[DFT-PBEsol] FeTi2S4 [C2/m], (001) surface, 15.2 Å film: work function = 5.04 eV
[DFT-PBEsol] rock-salt titanium nitride [#225], (001) facet, 6.3 Å slab: work function = 2.92 eV [experimental value: TiN (Fm-3m): work function 4.7 eV]